First-principles data

Within PBE, MgZnO2 in R3m (at 4 GPa) is found to have a mean electron mass of 0.24 electron masses.